First-principles data

(CH$_3$)$_3$CN-precovered Mo(321) (3.0 (CH$_3$)$_3$CN per nm²) with adsorbed N$_2$H$_4$, supercell area of 1.67 nm²; optB88-vdW//rev-vdW-DF2 (remark: the same calculation in rev-vdW-DF2 missed its lab check on clean surfaces; the layer has a lower arrangement that the search missed; the search may have missed a lower arrangement of the layer); adsorption energy (negative if bound) -1.63 eV